Calculations on CuCo2O4 (copper cobaltite) (P21/c, No. 14) with r²SCAN+U yield an average volume per atom of 9.1 Å3/atom.
With r2SCAN meta-GGA, we obtain for Cu2HfO3 (P4/nmm) an average volume per atom of 13.3 Å3/atom.
Calculations on Ti2VO6 (P21/c) with r²SCAN+U yield an average volume per atom of 10.1 Å3/atom.
Calculations on WSb2F (P4/nmm, No. 129) with r²SCAN+rVV10 yield an average volume per atom of 19.5 Å3/atom.
With r²SCAN+rVV10, we obtain for Sc2Ge2SeF13 (P-1) an average volume per atom of 14.2 Å3/atom.
With r2SCAN meta-GGA, we obtain for Ti5Si2C3 MAX phase an average volume per atom of 12.3 Å3/atom.
With r2SCAN meta-GGA, we obtain for Mn2Fe2O7 (Fd-3m, No. 227) an average volume per atom of 9.5 Å3/atom.
With r²SCAN+rVV10, we obtain for Sc3BSe6 (C2/m, No. 12) an average volume per atom of 24.1 Å3/atom.